silicon-I, (In_Si–Niᵢ) defect complex, charge -1, atom: Ni with 6 Si at 2.32 to 2.37 Å and 1 In at 3.07 Å, part of the defect by HSE06 ΔSCF on r²SCAN geometries (remark: such values missed their lab check, which had only other elements; one k-point can split like atoms by about 0.3 eV) => Ni 2p BE shift referenced to the Ni_i defect with charge 0 -0.42 eV